Computed values

At the r²SCAN+rVV10 + harmonic transition-state theory on rescaled rev-vdW-DF2 geometries and vibrations level, inward diffusion of N at the Mo(111) surface (the most weakly bound atom of an adsorbed layer of 9.7 N atoms/nm² (5 per cell), with the others left on the surface, from its most stable site up to 2.15 Å deep to that 2.15 to 4.3 Å deep) (remark: not checked against measurements; the layer reconstructs the surface, and other reconstructions may be lower; metastable, as a structure with one of the layer's atoms under the surface lies lower; a whole plane shifted sideways, so it may depend on the slab's size; a lower minimum on the outer side makes the barrier from there higher; the saddle leads to a state with another adatom moved) shows a log10 k (k in s⁻¹) at 200 °C of -0.5, a log10 k (k in s⁻¹) at 300 °C of 1.9 and a log10 k (k in s⁻¹) at 400 °C of 3.6. At the RPBE + harmonic transition-state theory on rescaled rev-vdW-DF2 geometries and vibrations level, C diffusion toward the bulk at the Al-terminated Al<sub>3</sub>Ta(110) surface (C areal density 1.4 nm⁻², initial state: most stable surface site, final state: most stable subsurface site no deeper than 2.15 Å) (remark: not checked against measurements) shows a log10 k (k in s⁻¹) at 200 °C of 0.5, a log10 k (k in s⁻¹) at 300 °C of 2.7 and a log10 k (k in s⁻¹) at 400 °C of 4.2. According to RPBE + harmonic transition-state theory on rescaled rev-vdW-DF2 geometries and vibrations, diffusion of F toward the bulk at the Ni/Si-terminated NiSi(010) surface (axis convention b < a < c, the least-bound F of an adlayer with θ(F) = 5.2 nm⁻² (3 per cell), other F atoms remaining on the surface, hop from the preferred site 0–2.15 Å deep to the preferred site 2.15–4.3 Å deep) (remark: not checked against measurements; a host atom moved far off its site; metastable, as a structure with a displaced host atom lies lower; a whole plane shifted sideways, so it may depend on the slab's size) has a log10 k (k in s⁻¹) at 200 °C of 0.3, a log10 k (k in s⁻¹) at 300 °C of 2.5 and a log10 k (k in s⁻¹) at 400 °C of 4.0. According to BEEF-vdW + harmonic transition-state theory on rescaled rev-vdW-DF2 geometries and vibrations, N migration (outward) at ZrSi<sub>2</sub>(021) (Si termination) (b > a > c, N adlayer at 4.9 atoms nm⁻², 3 per cell, its weakest-bound atom from the most stable site 2.58–5.16 Å deep to the most stable site no deeper than 2.58 Å, other adatoms left on the surface) (remark: not checked against measurements; a lower route may have been missed) has a log10 k (k in s⁻¹) at 200 °C of 8.0, a log10 k (k in s⁻¹) at 300 °C of 8.9 and a log10 k (k in s⁻¹) at 400 °C of 9.6. According to r²SCAN+rVV10 + harmonic transition-state theory on rescaled rev-vdW-DF2 geometries and vibrations, N diffusion into the Ru(10-10) surface (adsorbed nitrogen at 4.3 atoms per nm² (3 per cell), only the most loosely bound atom leaving the adlayer, from its most favorable surface site to its most favorable site at most 2.15 Å below the surface) (remark: not checked against measurements) has a log10 k (k in s⁻¹) at 200 °C of -4.4, a log10 k (k in s⁻¹) at 300 °C of -1.4 and a log10 k (k in s⁻¹) at 400 °C of 0.8. According to rev-vdW-DF2 + harmonic transition-state theory, diffusion of O toward the bulk at the Si/Ti-terminated Ti<sub>5</sub>Si<sub>3</sub>(0001) surface (2.1 O atoms/nm², from the lowest-energy site within 2.15 Å below the surface to the lowest-energy site at a depth of 2.15–4.3 Å) (remark: not checked against measurements) has a log10 k (k in s⁻¹) at 200 °C of -15.3, a log10 k (k in s⁻¹) at 300 °C of -10.4 and a log10 k (k in s⁻¹) at 400 °C of -7.0. At the RPBE + harmonic transition-state theory on rescaled rev-vdW-DF2 geometries and vibrations level, H diffusion into the Rh(100) surface (surface-to-subsurface absorption (depth ≤2.15 Å) of the weakest-bound H from a 10.4 nm⁻² layer (6 per cell), most stable site to most stable site, other adatoms kept on the surface, no tunneling correction) (remark: not checked against measurements; the saddle leads to a state with another adatom moved) shows a log10 k (k in s⁻¹) at 200 °C of 2.4, a log10 k (k in s⁻¹) at 300 °C of 4.2 and a log10 k (k in s⁻¹) at 400 °C of 5.5. At the transition-state theory on r²SCAN+rVV10 level, the reaction B-C + CH3OH → B-OCH3 + H-C of one molecule with one B-C bond in amorphous Si<sub>28</sub>B<sub>24</sub>N<sub>54</sub>C<sub>8</sub>H<sub>10</sub> cell representing SiBCN with 8 at.% H (at one 1.6 Å bond taken as typical, where the attacked boron bonds to 2 N and 1 C and the departing carbon to 2 B and 2 Si, making angles of 92°, 118° and 121° with the bond) (remark: not checked against measurements; the glass is a bond-switching model; other bonds change too; this glass's gap and easiest reactions may be those of defects; may be several orders of magnitude too high; includes the molecule's move from another atom, where it may react more easily; no tunnelling or back reaction) shows a log10 of the rate constant in s⁻¹ from the pre-reaction complex at 25 °C of -44.4. According to RPBE + harmonic transition-state theory on rescaled rev-vdW-DF2 geometries and vibrations, outward diffusion of S at the Nb(110) surface (1.6 S atoms/nm², from its most stable site up to 2.15 Å deep to that on the surface) (remark: not checked against measurements; a host atom moved far off its site) has a log10 k (k in s⁻¹) at 200 °C of 11.0, a log10 k (k in s⁻¹) at 300 °C of 11.4 and a log10 k (k in s⁻¹) at 400 °C of 11.7. At the rev-vdW-DF2 + harmonic transition-state theory level, C diffusion toward the bulk at the Si/Ti-terminated (131) face of TiSi<sub>2</sub> in the C54 phase (axes chosen so that a < b < c, 1.4 carbon atoms per square nanometre, from its most stable site on the surface to its most stable site down to 2.15 Å below) (remark: not checked against measurements; the highest saddle may be that of a move along the surface; rough, as the saddle is mainly a motion of other atoms; the saddle leads to a state with a displaced host atom) shows a log10 k (k in s⁻¹) at 200 °C of 6.9, a log10 k (k in s⁻¹) at 300 °C of 8.0 and a log10 k (k in s⁻¹) at 400 °C of 8.7. At the BEEF-vdW + harmonic transition-state theory on rescaled rev-vdW-DF2 geometries and vibrations level, O diffusion into the Pd(111) surface (adsorbed oxygen at 5.0 atoms per nm² (3 per cell), only the most loosely bound atom leaving the adlayer, from its most favorable surface site to its most favorable site at most 2.15 Å below the surface) (remark: not checked against measurements) shows a log10 k (k in s⁻¹) at 200 °C of 2.7, a log10 k (k in s⁻¹) at 300 °C of 4.4 and a log10 k (k in s⁻¹) at 400 °C of 5.7. At the rev-vdW-DF2 + harmonic transition-state theory level, inward diffusion of N at the ferromagnetic Ni(111) surface (2.1 N atoms/nm², from its most stable site on the surface to that up to 2.15 Å deep) (remark: this method missed its lab check) shows a log10 k (k in s⁻¹) at 200 °C of 1.5, a log10 k (k in s⁻¹) at 300 °C of 3.5 and a log10 k (k in s⁻¹) at 400 °C of 4.9.